First-principles data

amorphous InGaZnO₄ with a low mass density of 5.53 g cm⁻³, 11 O atoms (those within 4 Å of the defect) at an O vacancy (charge +2; the missing O was bonded to 1 In, 1 Ga and 1 Zn; nearest metals Ga at 1.8 Å, Zn at 1.8 Å, In at 2.2 Å, Zn at 2.8 Å and Zn at 3.3 Å) / r2SCAN (remark: not checked against measurements; a learned potential made the glass; without the cell's charged background, about 0.2 eV higher per unit of positive charge) / mean O 1s ΔBE (initial state, same atoms, defective minus defect-free): 0.01 eV